{"compound": "Ni2B2ClF9", "space_group": "P1, no. 1", "system": "close pair", "method": "HSE", "remark": "not the ground state", "theoretical widest band gap in the vicinity of the Fermi level [eV]": 4.620, "theoretical gap between the highest occupied and lowest unoccupied levels [eV]": 4.620, "net spin magnetisation per cell [Bohr magnetons]": 8, "maximum local spin moment [Bohr magnetons]": 1.810}
{"compound": "BiSbTe3", "space_group": "C2/m", "system": "P substituting for Te (next to 4 Te), 16.7% P", "method": "r2SCAN-L", "remark": "doubtful: it relaxed to a cell whose proportions differ from the given one's by over 8%", "N(E) within ~0.4 eV of EF [states/eV per atom]": 0.333}
{"compound": "Ti3Si2", "space_group": "P4/mbm, no. 127", "method": "HSE", "N(E) within ~0.4 eV of EF [states/eV per atom]": 0.539}
{"compound": "Cd2HgS2Te", "space_group": "Imm2", "system": "neutral S-on-Te antisite, 30-atom cell, from the pure elements", "method": "MS2", "remark": "doubtful: it includes the strain energy of another functional's geometry", "E_f [eV]": -0.2}
{"compound": "Fe3Ge", "space_group": "Pm-3n", "method": "PBEsol+DMFT", "largest paramagnetic-state d-shell local moment at long times [Bohr magnetons]": 1.698, "highest instantaneous on-site magnetic moment of the d electrons [Bohr magnetons]": 2.304}
{"compound": "BaReF6", "space_group": "R-3m, no. 166", "method": "SevenNet-0 (machine-learned potential)", "Hill shear modulus [GPa]": 11.07, "E_VRH [GPa]": 30.85, "elastic modulus C11 [GPa]": 59.33, "elastic modulus C12 [GPa]": 44.41, "elastic modulus C13 [GPa]": 36.81, "elastic modulus C33 [GPa]": 81.10}
{"compound": "Cd2HgSeTe2 (010) surface", "space_group": "Cm, no. 8", "system": "6.8 Å film", "method": "HSE", "theoretical minimum direct band gap [eV]": 1.943}
{"compound": "FeZn", "space_group": "P4/mmm", "system": "(101) surface, 10.5 Å film", "method": "HISS", "remark": "doubtful: the cells may be in different spin or electronic states, so their differences needn't come from the stated change", "N(E) within ~0.2 eV of EF [states/eV per atom]": 0.219, "spin polarization P close to the Fermi level [%]": 3.78, "maximum local spin moment [Bohr magnetons]": 3.279}
{"compound": "V4Pt5Au", "space_group": "P4/mmm, no. 123", "method": "r²SCAN", "V/N [Å3/atom]": 14}
{"compound": "Mg5In (100) surface", "space_group": "Amm2, no. 38", "system": "6.5 Å film", "method": "r2SCAN+SOC", "remark": "doubtful: it includes the strain energy of another functional's geometry", "surface energy [J/m^2]": 0.8}
{"compound": "Mg2Zn4S5Se", "space_group": "Cm, no. 8", "system": "Zn-site Ga (site 2 of 4), 1 in 12", "method": "M06-SX", "remark": "doubtful", "net spin magnetisation per cell [Bohr magnetons]": 1}
{"compound": "Hf4ZrS4Se6", "space_group": "Cm", "system": "sheet, 1 layer", "method": "rVV10", "cleavage energy Ecl [J/m^2]": 0.4}
{"compound": "CdHg2ZnS4 (100) surface", "space_group": "I-42m, no. 121", "system": "8.6 Å film", "method": "HSE", "theoretical minimum direct band gap [eV]": 1.971}
{"compound": "Pt3Al", "space_group": "I4/mcm", "system": "Au substituting for Pt (site 1 of 2), 1 in 24", "method": "HSE", "N(E) within ~0.4 eV of EF [states/eV per atom]": 0.387}
{"compound": "Ca3La3Sn4", "space_group": "Amm2, no. 38", "system": "La-site Zr (site 1 of 2), 1 in 9", "method": "BEEF-vdW", "N(E) within ~0.4 eV of EF [states/eV per atom]": 0.668}
{"compound": "KTlI2 (11-20) surface", "space_group": "R-3m, no. 166", "system": "9.8 Å film", "method": "LDA", "valence band maximum below the vacuum level [eV]": 5.3}